CuFeNi3 (Imm2, orthorhombic)
functional: DFT-r2SCAN
formation energy: 0.0 eV/atom

CrO2Zn (R-3m, rhombohedral)
functional: DFT-PBEsol
formation energy: -1.5 eV/atom

GeLaPt (P63/mmc, hexagonal)
functional: DFT-r2SCAN
formation energy: -1.2 eV/atom

CsO2Rb (C2, monoclinic), C2 order with 62% unlike pairs
functional: TPSS
remark: doubtful: it includes the strain energy of another functional's geometry
formation energy: -1.0 eV/atom